With r²SCAN+rVV10, we obtain for the reaction Ti-O + NH3 → Ti-NH2 + H-O of one molecule with one Ti-O bond in TiO2 in the amorphous state (bare site, one typical 1.92 Å bond, target Ti with 6 O neighbors, leaving O with 3 Ti neighbors, angles to the bond 97° and 155°) (remark: a learned potential made the glass) a QTAIM charge of the attacked Ti center of 2.31 e and a q_Bader(leaving O) of -1.18 e.